DFT results

An O atom (bonded to 2 In, 1 Ga and 1 Zn at 1.88 to 2.26 Å) in low-density amorphous InGaZnO4 (5.53 g/cm³) (pristine, quenched model 5) was studied in r²SCAN (remark: such values missed their lab check; a learned potential made the glass; the sign means little, as η is near 1), where its quadrupole coupling C_Q of ¹⁷O equals 2.95 MHz and its field-gradient asymmetry η equals 1.